{"compound": "Ti₂CuAg₃", "space_group": "#187", "system": "(112̄0) biaxial strain, ε = +0.75%", "method": "SevenNet-l3i5 (machine-learned potential)", "volume [Å³/atom]": 16.5}